DFT results

C_N–Ga_Al in wurtzite AlN (charge +1, spin 1, about C1 symmetry, nucleus: N with 4 Al at 1.86 to 1.91 Å, 3.07 Å from the atom with the most spin) was studied in HSE, where its smallest-magnitude principal value of the ¹⁴N hyperfine tensor equals 0.51 MHz, its intermediate-magnitude principal value of the ¹⁴N hyperfine tensor equals 0.57 MHz, its largest-magnitude principal value of the ¹⁴N hyperfine tensor equals 6.16 MHz and its part of the ¹⁴N hyperfine constant a_iso due to core-electron spin polarization equals -1.75 MHz.
Mn_B in BN in F-43m (charge 0, spin 2, about D2d symmetry, nucleus: N with 4 B at 1.56 to 1.58 Å, 3.01 Å from the atom with the most spin, mean of 12 alike) was studied in HSE (remark: the ground state is unsure), where its smallest-magnitude principal value of the ¹⁴N hyperfine tensor equals -0.01 MHz, its intermediate-magnitude principal value of the ¹⁴N hyperfine tensor equals -0.08 MHz, its largest-magnitude principal value of the ¹⁴N hyperfine tensor equals 0.60 MHz and its part of the ¹⁴N hyperfine constant a_iso due to core-electron spin polarization equals -0.03 MHz.
Within HSE, Li on Ga's site next to interstitial H in wurtzite GaN in P63mc (charge 0, spin 1/2, about Cs symmetry, nucleus: N with 3 Ga at 1.94 to 1.98 Å and 1 Li at 2.12 Å, with the most spin) is found to have a smallest-magnitude principal value of the ¹⁴N hyperfine tensor of -10.4 MHz, an intermediate-magnitude principal value of the ¹⁴N hyperfine tensor of -10.5 MHz, a largest-magnitude principal value of the ¹⁴N hyperfine tensor of 95.7 MHz and a part of the ¹⁴N hyperfine constant a_iso due to core-electron spin polarization of -35.8 MHz.